Simulation summary

- amorphous InGaZnO4 generated with a cooling rate of 3 K/ps, Zn atom (bonded to 4 O; 1.87 Å from the defect) at an O vacancy (charge 0; the missing O was bonded to 1 Ga and 2 Zn; nearest metals Ga at 1.4 Å, Zn at 1.8 Å, Zn at 1.9 Å, Ga at 2.9 Å and Ga at 3.0 Å): LAK on r2SCAN geometries (remark: such values missed their lab check; a learned potential made the glass) ⁶⁷Zn quadrupolar coupling constant C_Q -12.4 MHz